First-principles data

At the Meep, on r2SCAN+rVV10 with the gap of HSE06 level, defect chalcopyrite Ga₂Se₄Zn shows a wire grid polarizer contrast ratio at 248 nm of 32.9 dB and a wire grid polarizer transmission (248 nm) of 35 %. According to r²SCAN, a (-144) slab of Ag₂Cl₆Ga₂Hg₃S₂ [P-1] has a surface energy γ of 0.13 J m-2. At the GGA-PBEsol level, BOsTaW [Cmc2₁] shows a K0 of 328 GPa. According to r²SCAN, Be2SnGeP4 [Pmn21] has a lattice contribution to the thermal conductivity at 300 K, maximized over direction (Boltzmann equation, r2SCAN functional) of 45.02 W/m·K and a r2SCAN isotope effect P = (κ_pure − κ_nat)/κ_nat on the lattice thermal conductivity at 300 K of 18.5 %. At the r²SCAN level, a (101) slab of Ca₂GeO₄ [Pbca] shows a surface energy γ of 1.30 J m-2. At the r2SCAN+rVV10 level, CdSb₂ [P2₁/c] shows a shear modulus of 15 GPa and a Young's modulus of 41 GPa. At the r2SCAN+U level, Cu₃O₆W [Pa-3] (temperature: 300) shows a Γ_4ph/Γ_total of heat-carrying phonons at 300 K (r2SCAN+U, BTE) of 21.2 % and a r2SCAN+U BTE phonon MFP at 50% thermal conductivity accumulation at 300 K of 35.1 nm. At the r²SCAN level, N₄ScZr₃ [Pm-3m] shows a magnetic moment per atom of 0.00 μB per atom. According to r2SCAN+U, O₉Ti₂Zr₇ [P-62m] has a magnetic moment per atom of 0.00 μB per atom. At the Boltzmann equation in PET-MAD, on a structure that the potential relaxed and DFT didn't level, Sr3SnI2 [C2/m] (temperature: 300) shows an orientationally averaged κph at T = 300 K from the BTE with MLIP force constants of 0.32 W/m·K, a maximum directional lattice thermal conductivity κ_lat at T = 300 K (BTE with MLIP force constants) of 0.38 W/m·K, a lowest directional lattice thermal conductivity at 300 K from the Boltzmann transport equation with a machine-learning interatomic potential of 0.29 W/m·K, a κph anisotropy ratio (max/min, 300 K, MLFF + BTE) of 1.29, an orientation-averaged phonon thermal conductivity at 300 K excluding phonon-isotope scattering (BTE with MLIP force constants) of 0.32 W/m·K and a mean relative phonon linewidth at 300 K (BTE, machine-learning potential) of 7.60 %. According to r2SCANh, AlAs₂Li [Pca2₁] has an ε∞ of 11.43, a lowest optical phonon frequency at Γ of 64 cm⁻¹ and a highest phonon frequency at Γ with the non-analytical term correction of 408 cm⁻¹. According to r2SCAN+U, F₄MnV [P2/m] has a maximum local magnetic moment of 4.26 μ_B, a volume magnetization μ0M of 0.00 T and a lowest energy among non-FM spin configurations, referenced to FM of -13 meV per magnetic atom. According to r²SCAN, the (100) surface of Ca6CuSn2N [Fm-3m] (remark: may be polar) has a surface energy γ of 0.77 J m-2. At the an optimally tuned hybrid with spin-orbit coupling level, AsBiO₃ [P2₁/c] shows a calculated energy band gap of 3.66 eV. According to r2SCAN+rVV10, AlCu [Pm-3m] has a Drude plasma frequency for E ∥ a of 7.28 eV, a plasma energy along the b direction of 7.28 eV, a plasma frequency along the c axis of 7.28 eV and a max. eigenvalue of the ωp tensor of 7.28 eV. At the HSE06 level, Sb₂Se₂Te [R3m] shows a calculated direct band gap of 0.65 eV.